compound & space group & functional & volume per atom [Å³ per atom] \\
\hline
triclinic In2 Sr1 Te6 W1 & P1 & r²SCAN & 36 \\